{"compound": "InGaZnO4 (IGZO)", "space_group": "P2/m", "system": "Ga–vacancy defect pair (Ga_Zn–v_Zn), Ga and Zn ordered in rows, charge 0, spin 1/2, about Cs symmetry, nucleus: In with 6 O at 2.13 to 2.24 Å, 2.22 Å from the atom with the most spin, mean of 2 alike", "method": "HSE06", "remark": "this charge is never the stable one", "¹¹⁵In nuclear quadrupole coupling constant [MHz]": 188, "EFG asymmetry parameter η": 0.62, "spin density integrated over the atom's Voronoi cell [electrons]": -0.006, "l = 0 projected spin population in the atom's PAW sphere [electrons]": -0.007, "p-orbital spin population in the atom's PAW sphere [electrons]": -0.006, "atomic d spin population ρd (PAW sphere) [electrons]": 0.003}
{"compound": "bixbyite indium oxide", "space_group": "Ia-3", "system": "N–Si defect pair (N_O–Si_In), charge +3, spin 1/2, on the In site with 6 O at a mean 2.19 Å, about C1 symmetry, nucleus: In with 6 O at 2.11 to 2.35 Å, 3.22 Å from the atom with the most spin", "method": "r2SCAN on HSE06 geometries", "¹¹⁵In nuclear quadrupole coupling constant [MHz]": 224, "spin density integrated over the atom's Voronoi cell [electrons]": 0.006}